First-principles data

Crystal; Symmetry; System; Theory; Film n at 1899 nm; Film k at 1899 nm
NaPb2BiO6; R3; gap: HSE06, wavelength: 1899, pitch: 855, height: 948; r²SCAN with the gap of HSE06, with independent particles; 2.48; 0.00